gas-phase reaction SnMe(NH2)3 → Sn(NH2)3 + Me | a collision-limit estimate on r²SCAN-D4//PBE0-D3(BJ) (remark: not checked against measurements) | log10 of an upper bound on the high-pressure rate constant in s⁻¹ at 200 °C -8.1 | log10 of an upper bound on the high-pressure rate constant in s⁻¹ at 300 °C -3.6 | log10 of an upper bound on the high-pressure rate constant in s⁻¹ at 400 °C -0.4
the gas-phase reaction ZnEtCl → ZnEt + Cl | a collision-limit estimate on CCSD(T)//PBE0-D3(BJ) (remark: not checked against measurements) | log10 of an upper bound on the high-pressure rate constant in s⁻¹ at 200 °C -33.4 | log10 of an upper bound on the high-pressure rate constant in s⁻¹ at 300 °C -24.6 | log10 of an upper bound on the high-pressure rate constant in s⁻¹ at 400 °C -18.4
the gas-phase reaction SnH3Br → SnH3 + Br | a collision-limit estimate on CCSD(T)//PBE0-D3(BJ) (remark: not checked against measurements) | log10 of an upper bound on the high-pressure rate constant in s⁻¹ at 200 °C -20.2 | log10 of an upper bound on the high-pressure rate constant in s⁻¹ at 300 °C -13.8 | log10 of an upper bound on the high-pressure rate constant in s⁻¹ at 400 °C -9.4
gas-phase reaction Al(CF3)3 → Al(CF3)2 + CF3 | a collision-limit estimate on CCSD(T)//PBE0-D3(BJ) (remark: not checked against measurements) | log10 of an upper bound on the high-pressure rate constant in s⁻¹ at 200 °C -14.9 | log10 of an upper bound on the high-pressure rate constant in s⁻¹ at 300 °C -8.9 | log10 of an upper bound on the high-pressure rate constant in s⁻¹ at 400 °C -4.6
gas-phase reaction InMe2(CF3) → InMe2 + CF3 | a collision-limit estimate on r²SCAN-D4//PBE0-D3(BJ) (remark: not checked against measurements) | log10 of an upper bound on the high-pressure rate constant in s⁻¹ at 200 °C -9.2 | log10 of an upper bound on the high-pressure rate constant in s⁻¹ at 300 °C -4.5 | log10 of an upper bound on the high-pressure rate constant in s⁻¹ at 400 °C -1.1
gas-phase reaction Sn(NMe2)(OH)3 → Sn(OH)3 + NMe2 | a collision-limit estimate on ωB97M(2)//PBE0-D3(BJ) (remark: not checked against measurements) | log10 of an upper bound on the high-pressure rate constant in s⁻¹ at 200 °C -8.7 | log10 of an upper bound on the high-pressure rate constant in s⁻¹ at 300 °C -3.8 | log10 of an upper bound on the high-pressure rate constant in s⁻¹ at 400 °C -0.4
the gas-phase reaction Ni(CO)3(PEt3) → Ni(CO)3 + PEt3 | a collision-limit estimate on r²SCAN-D4//PBE0-D3(BJ) (remark: not checked against measurements) | log10 of an upper bound on the high-pressure rate constant in s⁻¹ at 200 °C 0.8 | log10 of an upper bound on the high-pressure rate constant in s⁻¹ at 300 °C 4.1 | log10 of an upper bound on the high-pressure rate constant in s⁻¹ at 400 °C 6.4
gas-phase reaction BCl(OiPr)2 → B(OiPr)2 + Cl | a collision-limit estimate on ωB97M(2)//PBE0-D3(BJ) (remark: not checked against measurements) | log10 of an upper bound on the high-pressure rate constant in s⁻¹ at 200 °C -39.6 | log10 of an upper bound on the high-pressure rate constant in s⁻¹ at 300 °C -29.6 | log10 of an upper bound on the high-pressure rate constant in s⁻¹ at 400 °C -22.6
gas-phase reaction BHEt2 → BEt2 + H | a collision-limit estimate on CCSD(T)//PBE0-D3(BJ) (remark: not checked against measurements) | log10 of an upper bound on the high-pressure rate constant in s⁻¹ at 200 °C -31.0 | log10 of an upper bound on the high-pressure rate constant in s⁻¹ at 300 °C -22.6 | log10 of an upper bound on the high-pressure rate constant in s⁻¹ at 400 °C -16.7
gas-phase reaction GaH2Et → GaH2 + Et | a collision-limit estimate on ωB97M(2)//PBE0-D3(BJ) (remark: not checked against measurements) | log10 of an upper bound on the high-pressure rate constant in s⁻¹ at 200 °C -14.6 | log10 of an upper bound on the high-pressure rate constant in s⁻¹ at 300 °C -8.8 | log10 of an upper bound on the high-pressure rate constant in s⁻¹ at 400 °C -4.7
the gas-phase reaction [Y(OMe)3]2 → 2 Y(OMe)3 | a collision-limit estimate on ωB97M(2)//PBE0-D3(BJ) (remark: not checked against measurements) | log10 of an upper bound on the high-pressure rate constant in s⁻¹ at 200 °C -6.9 | log10 of an upper bound on the high-pressure rate constant in s⁻¹ at 300 °C -2.0 | log10 of an upper bound on the high-pressure rate constant in s⁻¹ at 400 °C 1.5
the gas-phase reaction [Sc(OiPr)3]2 → 2 Sc(OiPr)3 | a collision-limit estimate on ωB97M(2)//PBE0-D3(BJ) (remark: not checked against measurements) | log10 of an upper bound on the high-pressure rate constant in s⁻¹ at 200 °C -9.0 | log10 of an upper bound on the high-pressure rate constant in s⁻¹ at 300 °C -3.3 | log10 of an upper bound on the high-pressure rate constant in s⁻¹ at 400 °C 0.6